{"compound": "Ir1 Pt3 W4", "space_group": "Fmm2", "method": "DFT-PBEsol", "electronic DOS in a window of about ±0.2 eV centered on the Fermi energy [states/eV per atom]": 0.557}
{"compound": "As4 Hg2 Si1 Sn1", "space_group": "I-42m", "method": "DFT (r2SCAN)", "electronic DOS in a window of about ±0.2 eV centered on the Fermi energy [states/eV per atom]": 0.084}
{"compound": "Fe2 Ga4 Sc1", "space_group": "I4/mmm", "method": "DFT (LDA)", "electronic DOS in a window of about ±0.2 eV centered on the Fermi energy [states/eV per atom]": 0.632, "spin polarization near the Fermi level [%]": -11.29, "maximum spin magnetic moment on a single atom [μB]": 1.710}
{"compound": "Co1 Lu1", "space_group": "Cmcm", "method": "DFT (LDA)", "remark": "doubtful: the average over energy may be far from the value at the Fermi level itself, and can even change the other way", "electronic DOS in a window of about ±0.2 eV centered on the Fermi energy [states/eV per atom]": 0.971}
{"compound": "Hf2V3Rh", "space_group": "R-3m", "method": "vdW-DF2", "electronic DOS in a window of about ±0.2 eV centered on the Fermi energy [states/eV per atom]": 0.767}
{"compound": "O1 Pb3 Si1", "space_group": "Pm-3m", "method": "DFT (LDA)", "electronic DOS in a window of about ±0.2 eV centered on the Fermi energy [states/eV per atom]": 0.215}
{"compound": "B2 Ca1 Pt6", "space_group": "P6/mmm", "method": "DFT-PBEsol", "electronic DOS in a window of about ±0.2 eV centered on the Fermi energy [states/eV per atom]": 0.300}
{"compound": "Al1 C1 Fe2 Ni1", "space_group": "P4/mmm", "method": "DFT (LDA)", "electronic DOS in a window of about ±0.2 eV centered on the Fermi energy [states/eV per atom]": 0.882, "spin polarization near the Fermi level [%]": -46.99, "G_Hill [GPa]": 124.3, "polycrystalline Young's modulus (Hill) [GPa]": 321.2, "elastic tensor component C11 [GPa]": 533.7, "elastic tensor component C12 [GPa]": 153.6}
{"compound": "Au4 In3 Mn1", "space_group": "I4/mmm", "method": "WC", "electronic DOS in a window of about ±0.2 eV centered on the Fermi energy [states/eV per atom]": 0.363, "spin polarization near the Fermi level [%]": -24.80, "maximum spin magnetic moment on a single atom [μB]": 3.926}
{"compound": "Zr2CoRuSi2", "space_group": "C2/m", "method": "DFT-PBEsol", "electronic DOS in a window of about ±0.2 eV centered on the Fermi energy [states/eV per atom]": 0.574, "G_Hill [GPa]": 104.7, "polycrystalline Young's modulus (Hill) [GPa]": 266.0, "Hill-averaged Poisson ratio": 0.271, "longitudinal sound velocity vl (polycrystalline) [km s⁻¹]": 6.755, "transverse wave speed cT in a polycrystalline solid [km s⁻¹]": 3.788}
{"compound": "Mg2Sc2Li", "space_group": "I4/mmm", "system": "+3% biaxial strain in the (100) plane", "method": "DFT-PBEsol", "electronic DOS in a window of about ±0.2 eV centered on the Fermi energy [states/eV per atom]": 1.084, "E(ε) − E(0) [meV atom⁻¹]": 7.239, "half-trace of the in-plane stress tensor (compression negative) [GPa]": 1.744}
{"compound": "La4 O3", "space_group": "I4/mmm", "system": "+1% biaxial strain in (001), no Poisson relaxation", "method": "TPSS", "electronic DOS in a window of about ±0.2 eV centered on the Fermi energy [states/eV per atom]": 0.706}
{"compound": "Au2 Pd1 Y4 Zn1", "space_group": "R-3m", "system": "-2% [11-20] uniaxial strain", "method": "HISS", "electronic DOS in a window of about ±0.2 eV centered on the Fermi energy [states/eV per atom]": 0.423}
{"compound": "Ag4 O5 Se1", "space_group": "I4/m", "method": "DFT-PBEsol", "electronic DOS in a window of about ±0.2 eV centered on the Fermi energy [states/eV per atom]": 0.411}
{"compound": "ordered CoGa0.8Al0.2", "space_group": "P4/mmm", "system": "-1.5% [110] uniaxial strain", "method": "DFT-PBEsol", "remark": "doubtful: the average over energy may be far from the value at the Fermi level itself, and can even change the other way", "electronic DOS in a window of about ±0.2 eV centered on the Fermi energy [states/eV per atom]": 0.590}
{"compound": "L12 TiPt3", "space_group": "Pm-3m", "method": "hybrid DFT (HSE06)", "remark": "doubtful", "electronic DOS in a window of about ±0.2 eV centered on the Fermi energy [states/eV per atom]": 0.215}
{"compound": "Al1 Cd2 Cu5", "space_group": "I4/mmm", "method": "vdW-DF3-opt2", "electronic DOS in a window of about ±0.2 eV centered on the Fermi energy [states/eV per atom]": 0.236}
{"compound": "Mo7 Nb1", "space_group": "P4/mmm", "method": "revTPSS", "electronic DOS in a window of about ±0.2 eV centered on the Fermi energy [states/eV per atom]": 0.539}
{"compound": "Ag1 Ir3 Ni1 Rh1", "space_group": "Amm2", "method": "vdW-DF", "electronic DOS in a window of about ±0.2 eV centered on the Fermi energy [states/eV per atom]": 1.408}
{"compound": "C1 Fe1 Ga1 Zr2", "space_group": "P4/mmm", "method": "r²SCAN+rVV10", "remark": "not the ground state", "electronic DOS in a window of about ±0.2 eV centered on the Fermi energy [states/eV per atom]": 0.388, "spin polarization near the Fermi level [%]": 11.85, "maximum spin magnetic moment on a single atom [μB]": 2.366}
{"compound": "Ag1 Al6 Cu1 Ir2", "space_group": "P3m1", "method": "DFT-PBEsol", "electronic DOS in a window of about ±0.2 eV centered on the Fermi energy [states/eV per atom]": 0.251}
{"compound": "Cu3NiTe4", "space_group": "P-43m", "system": "on the lattice of Cu3ZnTe4", "method": "MVS", "electronic DOS in a window of about ±0.2 eV centered on the Fermi energy [states/eV per atom]": 0.646}
{"compound": "Ag1 Au1 La1", "space_group": "I4mm", "method": "vdW-DF", "electronic DOS in a window of about ±0.2 eV centered on the Fermi energy [states/eV per atom]": 0.598, "mean Fermi speed [10⁵ m/s]": 5.596}
{"compound": "CrPd2", "space_group": "Cmcm", "method": "DFT-PBEsol", "remark": "not the ground state", "electronic DOS in a window of about ±0.2 eV centered on the Fermi energy [states/eV per atom]": 1.319, "spin polarization near the Fermi level [%]": 49.75, "maximum spin magnetic moment on a single atom [μB]": 2.621}